Computed values

1. V2FeCo3 (C2), +4.5% biaxial strain in the (001) plane: PBEsol average DOS within approximately ±0.2 eV of the Fermi level 1.243 states/eV per atom, spin polarisation in the vicinity of the Fermi level -26.22 %, maximum spin magnetic moment on a single atom 2.057 μB, mean in-plane stress σ_∥ (positive = tensile) 15.61 GPa